Within rev-vdW-DF2, the band of the Si-H stretch of SiH3 bonded to O (2 modes per cell) at the reacting site after the step Hf-O-H* + SiH3(NiPr2) → Hf-O-SiH3* + HNiPr2 (earlier: HfCl4 binds at O-H and loses Cl as HCl, then H2O replaces the grafted group's Cl with OH, releasing HCl (three times)) on hydroxylated (101) face of α-cristobalite SiO$_2$ with 4.9 OH nm⁻² present as single silanols (1.6 nm² cell) (remark: not checked against measurements; the product may have lower forms) is found to have an integrated IR absorption intensity per cell, polarised along the surface normal of 54 km/mol.
Within rev-vdW-DF2, the band of the bend of OH bonded to two Ga (the highest in wavenumber of 6 such; 2 modes per cell) on hydroxylated β-Ga2O3(010), with 5.8 terminal OH and 5.8 bridging OH per nm² (1.4 nm² cell) (remark: not checked against measurements) is found to have an integrated IR absorption intensity per cell, polarised along the surface normal of 0.0 km/mol.
The band of the O-H stretch of weakly hydrogen-bonded OH bonded to two Al (2 modes per cell) at the reacting site after the step O-H* + O-MoF5* → (O)2MoF4* + HF (earlier: MoF6 binds at O-H and loses F as HF) on hydroxylated α-Al2O3(0001), with 15.3 bridging OH per nm² (1.4 nm² cell) was studied in rev-vdW-DF2 (remark: not checked against measurements; the product may have lower forms), where its integrated IR absorption intensity per cell, polarised along the surface normal equals 34 km/mol.
Within r²SCAN+rVV10, the band of the antisymmetric deformation of CH3 bonded to N (mixed with the umbrella of CH3 bonded to N; the higher in wavenumber of 2 such; 2 modes per cell) at the reacting site after the step SiMe3(NMe2) → SiMe3* + NMe2* on m-HfO$_2$($\bar{1}$11) surface without adsorbates (1.3 nm² cell) (remark: not checked against measurements; the product may have lower forms) is found to have an integrated IR absorption intensity per cell, polarised along the surface normal of 5.1 km/mol.
Within PBEsol, the band of the rock of NH2 bonded to Si (the lower in wavenumber of 2 such; one mode per cell) at the reacting site after the step N-MoF5* + N2H4 → N-MoF4(NHNH2)* + HF (earlier: MoF6 binds at N-H and loses F as HF; one surface proton had also moved) on β-Si$_3$N$_4$(0001) surface terminated with 6.0 NH$_2$ and 6.0 NH per nm² (1.5 nm² cell) (remark: not checked against measurements; the product may have lower forms; less sure, as it couples to atoms that were held) is found to have an integrated IR absorption intensity per cell, polarised along the surface normal of 0.4 km/mol.
The band of the torsion of NH2 bonded to Al (mixed with the rock of NH2 bonded to Al; wag of NH2 bonded to Al; one mode per cell) on AlN(10$\bar{1}$0) passivated with one NH$_2$ group on every outermost Al and one H atom on every outermost N (0.9 nm² cell) was studied in PBEsol (remark: not checked against measurements; rough, from few k-points), where its IR intensity per cell summed over both in-plane directions equals 96 km/mol.
Within r²SCAN+rVV10, the band of the symmetric C-H stretch of CH3 bonded to Si (one mode per cell) at the reacting site after the step SiH3CH3(g) → SiH2CH3* + H* (at the two atoms of one dimer (bare Si and bare Si)) on bare silicon (001) surface with a 2×1 reconstruction (2.4 nm² cell) (remark: not checked against measurements; this method's intensities are noisy on Si and Ge, and weak ones by twofold or more; the product may have lower forms) is found to have an integrated IR absorption intensity per cell, polarised along the surface normal of 2.0 km/mol.
The band of the antisymmetric deformation of CH3 bonded to Si (6 modes per cell) at the reacting site after the step Si-H* + SiMe3(NMe2) → Si-SiMe3* + HNMe2 on dimerized 2×1 (100) surface of Si$_{0.5}$Ge$_{0.5}$ with one hydrogen atom chemisorbed on each dimer atom (1.2 nm² cell) was studied in PBEsol (remark: not checked against measurements; one random arrangement of the alloy; the product may have lower forms; rough, from few k-points), where its IR intensity per cell summed over both in-plane directions equals 35 km/mol.
Within PBEsol, the band of the bend of SH bonded to Ge (4 modes per cell) on SH/H-terminated Ge(100)-(2×1) (one of each per dimer, all SH on the same side of the dimer row) (1.3 nm² cell) (remark: not checked against measurements; rough, from few k-points) is found to have an IR intensity per cell summed over both in-plane directions of 500 km/mol.
Within rev-vdW-DF2, the band of the Zn-F stretch of F bonded to two Zn (mixed with the antisymmetric Zn-F stretch of F bonded to two Zn; antisymmetric Zn-F stretch of F bonded to three Zn; one mode per cell) on fluorinated wurtzite ZnO(10-10), with 11.9 F per nm² (1.3 nm² cell) (remark: not checked against measurements) is found to have an integrated IR absorption intensity per cell, polarised along the surface normal of 0.0 km/mol.